DFT results

Q: What does r²SCAN+rVV10 give for the reaction InMe2* → InMe* + Me* (further dissociation; following InMe3 → InMe2* + Me*; the grafted In is bonded to two O of the surface) on bare monoclinic-phase HfO2(-111) (1.31 nm² cell)?
A: The TS bond length of the new C-Hf bond is 2.43 Å and the TS bond length of the scissile In-C bond is 2.68 Å.